First-principles data

gas-phase abstraction Ru(EtCp)(dmpd) + F → Ru(CH3C(CH2)CHC(CH2)CH2)(EtCp) + HF, dmpd: 2,4-dimethylpentadienyl | transition-state theory with Eckart tunneling on ωB97M-V//ωB97X-D3(BJ) (remark: not checked against measurements; in ωB97M-V at 300 °C it's limited by collisions, so only an upper bound; overstated, as the saddle lies below the reactants) | log10 of the reaction probability per collision (100 °C, high-pressure limit) 0.0 | log10 of the reaction probability per collision (200 °C, high-pressure limit) 0.0 | log10 of the reaction probability per collision (300 °C, high-pressure limit) 0.0 | log10 of the reaction probability per collision (400 °C, high-pressure limit) 0.0
N_O near the SiO2/Al0.25Ga0.75N heterointerface on the polar faces, 2.5 Å into the amorphous SiO2 from interface 2, the N face, (000-1), of Al0.25Ga0.75N against SiO2, at a site bonded to 2 Si, Fermi level at the VBM of Al0.25Ga0.75N, against N2 molecules and O2 molecules | r2SCAN meta-GGA (remark: one site in one model; not checked against measurements) | formation energy (charge +1) 4.35 eV | formation energy (charge 0) 4.95 eV | formation energy (charge -1) 6.77 eV
Ta diffusion along the (10-13)[1-210] symmetric tilt grain boundary in hcp Ru | RPBE (remark: the same calculation in r2SCAN missed its lab check) | migration barrier of the pair of substitutional Ta and a vacancy on Ru sites (along [1-210]) 1.36 eV | migration barrier of the pair of substitutional Ta and a vacancy on Ru sites (along [30-3-2]) 2.83 eV
gaseous AsH(tBu), name: (tert-butyl)hydridoarsenic | binary-encounter-Bethe (BEB) theory on G0W0 levels//ωB97X-D3(BJ) (remark: not checked against measurements) | electron-impact ionization rate coefficient (Maxwellian electrons, kT = 2 eV) 5.9e-16 m³/s | electron-impact ionization rate coefficient (Maxwellian electrons, kT = 3 eV) 4.2e-15 m³/s | electron-impact ionization rate coefficient (Maxwellian electrons, kT = 5 eV) 2.5e-14 m³/s | electron-impact ionization rate coefficient (Maxwellian electrons, kT = 10 eV) 1.2e-13 m³/s
amorphous Ga-Zn oxide (Ga:Zn = 5:1), Ga atom (neighbours O at 1.86, 1.90 and 1.91 Å; H at 1.54 Å; nearest metal Zn at 3.09 Å; 1.54 Å from the defect) at interstitial H (charge -1; as H on metal; nearest metals Ga at 1.5 Å, Ga at 2.7 Å, Ga at 2.8 Å, Ga at 3.2 Å and Zn at 3.4 Å) | r2SCAN meta-GGA (remark: not checked against measurements; a learned potential made the glass; usually not the lowest form at this charge; without the cell's charged background, about 0.2 eV higher per unit of positive charge; with the core hole its sign may differ) | initial-state Ga 1s binding-energy shift (relative to its element's mean in the defect-free film) 0.22 eV | initial-state Ga 1s binding-energy shift (relative to the same atom without the defect) -0.04 eV
low-cristobalite SiO2(101) (single-silanol coverage: 4.9 nm⁻²), band of the torsion of OH bonded to Ru (mixed with the torsion of OH bonded to Si; one mode per cell) at the reacting site after the step O-Ru(C5H5)* + H2O → O-Ru(OH)* + CpH (earlier: RuCp2 binds at O-H and loses Cp as CpH), supercell cross-section 1.6 nm² | DFT (PBEsol) (remark: not checked against measurements; the product may have lower forms; less sure, as it couples to atoms that were held) | infrared intensity (per cell, field normal to the surface) 11 km/mol
amorphous GeSe, reaction Ge-Ge + HCl → Ge-Cl + H-Ge of one molecule with one Ge-Ge bond, at one 2.5 Å bond picked as typical, with the attacked Ge bonded to 3 Se and 1 Ge, and the leaving Ge to 4 Ge at angles of 82°, 107° and 112° to the bond | PBE0-D3(BJ) on r2SCAN+rVV10 geometries (remark: the same calculation in r2SCAN+rVV10 missed its lab check on reaction energies; a learned potential made the glass) | reaction energy (from the free gas and the empty glass, negative if favourable) -0.02 eV
reaction Mo(PhMe)2* → Mo(PhMe)* + PhMe* on Mo(110) precovered with 1.1 PhMe per nm², cell cross-section 1.75 nm^2 | harmonic transition-state theory on rev-vdW-DF2 (remark: this method missed its lab check on clean surfaces' barriers; the barrier may be far too high, as the path may not begin at the reactant's lowest pose; the path may rise further; only an estimate, as no saddle converged; may be too fast, as any rise to the separated fragments isn't counted) | log10 of the forward rate constant in s⁻¹ (200 °C) 1.3 | log10 of the forward rate constant in s⁻¹ (300 °C) 3.3 | log10 of the forward rate constant in s⁻¹ (400 °C) 4.7
a regular Si-O bond near the interface of SiO2 on the polar faces of GaN, 1.4 Å into the amorphous SiO2 from interface 2, the N face, (000-1), of GaN against SiO2, total charge 0, reaction: Si-O + H2 → Si-H + H-O | r2SCAN meta-GGA (remark: one path at one site in one model; the bonds that change differ from those named; may include a change elsewhere in the stack; not checked against measurements) | forward barrier 3.01 eV | reverse barrier 1.29 eV | reaction energy (final less initial state) 1.73 eV
amorphous In-Zn oxide (In:Zn = 1:2), Zn atom (neighbours O at 1.95, 1.96, 1.99 and 1.99 Å; nearest metal Zn at 2.91 Å), defect-free, quenched sample 7 | HSE06 ΔSCF on r2SCAN geometries (remark: not checked against measurements; a learned potential made the glass) | core-level Zn 2p binding-energy shift (relative to its element's mean in the defect-free film) -0.16 eV
sphalerite-type ZnS(110) with one H2S for each top-layer Zn, one third of them dissociated into SH and H, surface S atom (bonded to 3 Zn; accepting an H bond from N, accepting an H bond from S; 2.0 Å below the adsorbate-free surface's top heavy atom) beside reacted NH3 (turned into NH4 (with H from the slab, with no bond to the surface)), 0.82 nm⁻² coverage | r2SCAN ΔSCF on r2SCAN+rVV10 geometries (remark: its lab check passed, but had no case like this; the surface is metastable, as it has a lower form; other products may be lower) | core-level S 2p3/2 binding energy (from the vacuum level of the adsorbate-free surface, calibrated to one measured line) 166.11 eV | core-level S 2p3/2 binding-energy shift (relative to the substrate's own line) -0.26 eV | initial-state part of the S 2p3/2 shift (relative to the substrate's own line) -0.39 eV | final-state (screening) part of the S 2p3/2 shift (relative to the substrate's own line) 0.13 eV
La/P co-substituted Pca2₁ Hf0.5Zr0.5O2 (La on 3.12% of cation sites, P on 3.12% of cation sites), fully relaxed, one Hf15Zr15LaPO64 SQS, uniform shift-across (SA) switching path through Pbcm, O passing through the cation planes | r2SCAN+rVV10 | volume per cation site (at the transition state) 33.34 Å³ | theoretical band gap (at the transition state) 4.3 eV
interstitial H in amorphous In-Ge-O with an In/Ge atomic ratio of 5/1, charge state q = -1, hydroxyl with r(O–In) = 2.20, 2.27, 2.49 Å and r(H···O) = 1.89 Å to the next O | r2SCAN meta-GGA (remark: a learned potential made the glass; this method's wavenumbers just missed their lab check) | harmonic O-H stretch wavenumber 3317 cm-1 | O-H bond length 0.987 Å | Bader charge of H 0.61 e
SiF3–NHCH3 + H2O (aqueous Si–N cleavage, SiCN cluster model), 3 additional explicit water molecules, pure water, associative mechanism | ωB97M-V/SMD//B3LYP-D4 (remark: this method missed its lab check) | electronic energy of the reactant complex relative to the separated reactants -19.2 kJ/mol | electronic energy of the first transition state relative to the separated reactants (Si-O forms) -20.1 kJ/mol | electronic energy of the first intermediate relative to the separated reactants (adduct) -43.2 kJ/mol | electronic energy of the second intermediate relative to the separated reactants (adduct) -46.2 kJ/mol | electronic energy of the third transition state relative to the separated reactants (2 H transfers) -40.5 kJ/mol | electronic energy of the third intermediate relative to the separated reactants (adduct) -115.3 kJ/mol
gas-phase reaction Al(CH3)Br2 → Al(CH3)Br + Br | a collision-limit estimate on ωB97M(2)//PBE0-D3(BJ) with Lindemann falloff (remark: not checked against measurements) | log10 of an upper bound on the rate constant in s⁻¹ (300 °C, in 100 Pa of N2) -22.2
Mo substituting for Cu at the coincidence interface of Al-terminated θ-CuAl2(001) with O-terminated α-quartz SiO2(0001), most stable site, solute coverage 1 atom per 1.08 nm², 3:5 coincidence cell, 15° rotation, SiO2 strained 3.5% and -0.4% | r2SCAN meta-GGA (remark: an idealized interface, with no sites tried inside the SiO2; the partner has distorted) | shortest Mo-Al distance from the solute 2.49 Å | shortest Mo-Cu distance from the solute 2.68 Å | Bader charge of the Mo solute -2.66 e | Hirshfeld magnetic moment of the Mo solute 0.00 μB | Voronoi volume of the Mo solute 14.9 Å³
zinc-blende GaAs (F-43m), Ta on Ga's site, charge +2, atom: As with 1 Ta at 2.47 Å and 3 Ga at 2.53 Å, 2.5 Å from the defect | PBEsol ΔSCF on r2SCAN geometries (remark: such values missed their lab check; one k-point can split like atoms by about 0.3 eV; less sure, as charge may have moved towards the hole) | core-level As 3d binding-energy shift (relative to the perfect crystal) 0.44 eV
indium zinc oxide (amorphous, 2 In per 1 Zn), O atom (bonded to 3 In and 1 Zn; to 2 In and 1 Zn without the defect; 2.72 Å from the defect) at interstitial H (charge -1; as H on metal; nearest metals Zn at 1.6 Å, Zn at 1.7 Å, In at 2.9 Å, In at 3.3 Å and Zn at 3.6 Å) | r2SCAN meta-GGA (remark: not checked against measurements; a learned potential made the glass; usually not the lowest form at this charge; includes a lasting rearrangement of the glass; without the cell's charged background, about 0.2 eV higher per unit of positive charge; with the core hole its sign may differ) | initial-state O 1s binding-energy shift (relative to its element's mean in the defect-free film) 0.53 eV | initial-state O 1s binding-energy shift (relative to the same atom without the defect) 0.57 eV
HfO2(-111) (monoclinic, hydroxylated, terminal OH 2.3/nm², bridging OH 2.3/nm²), band of the C-H stretch of CH2 bonded to Al and C (the lower in wavenumber of 2 such; one mode per cell) at the reacting site after the step O-H* + AlEt3 → O-AlEt2* + C2H6, supercell cross-section 1.3 nm² | rev-vdW-DF2 (remark: such values missed their lab check in r2SCAN+rVV10; the product may have lower forms) | harmonic wavenumber 2824 cm-1
Ti(CH2)(ads) on the mixed Si–Ti termination of C54-TiSi2(131) (unit cell edges a < b < c) | optB88-vdW//rev-vdW-DF2 (remark: the same calculation in rev-vdW-DF2 missed its lab check) | formation energy (against Ti(s), CH4(g) and H2(g)) 0.74 eV
aqueous conversion of [Zr(C6H5O7)(H2O)5]⁺ (square antiprismatic, singlet, ligand bound by 1 alcohol O and 2 carboxyl O, protonated at carboxyl O) to [Zr(C6H5O7)(H2O)4]⁺ (capped trigonal prismatic, singlet, ligand bound by 1 alcohol O and 2 carboxyl O, protonated at carboxyl O), balanced by liquid water; ligand, in any protonation state: citrate | LC-ωPBE-D3(BJ)/SMD//B3LYP-D4 with no outer waters (remark: not checked against measurements) | standard Gibbs energy change at 25 °C 0.6 kJ/mol
gas-phase protolysis ScCp3 + N2H4 → Sc(NH2NH)Cp2 + CpH | ωB97M-V//ωB97X-D3(BJ) (remark: this method missed its lab check on transition metals' reaction enthalpies) | reaction enthalpy at 298 K -12.1 kJ/mol | Gibbs energy of reaction at 100 °C and 1 bar -22.7 kJ/mol | Gibbs energy of reaction at 200 °C and 1 bar -25.5 kJ/mol | Gibbs energy of reaction at 300 °C and 1 bar -28.3 kJ/mol | Gibbs energy of reaction at 400 °C and 1 bar -31.2 kJ/mol
gallium zinc oxide (amorphous, 1 Ga per 5 Zn), O atom (bonded to 1 Ga and 3 Zn; to 1 Ga and 2 Zn without the defect; 2.84 Å from the defect) at interstitial H (charge -1; as a hydroxyl; nearest metals Zn at 2.3 Å, Zn at 2.4 Å, Zn at 2.6 Å, Ga at 2.6 Å and Zn at 2.6 Å) | r2SCAN meta-GGA (remark: such values missed their lab check; a learned potential made the glass; metals trap two of the electrons, and in HSE06 such forms are almost never as stable as charge +1; includes a lasting rearrangement of the glass) | quadrupole coupling C_Q of ¹⁷O 2.98 MHz | field-gradient asymmetry η 0.46
In-Ga-Zn oxide (amorphous, 1:3:6 metal atomic ratio), 13 non-hydroxyl O atoms (those within 4 Å of the defect) at interstitial H (charge +1; as a hydroxyl; nearest metals Ga at 2.5 Å, Zn at 2.6 Å, In at 3.0 Å, Zn at 3.0 Å and Zn at 3.1 Å) | r2SCAN meta-GGA (remark: not checked against measurements; a learned potential made the glass; without the cell's charged background, about 0.2 eV higher per unit of positive charge) | mean initial-state O 1s binding-energy shift (relative to the same atoms without the defect) 0.14 eV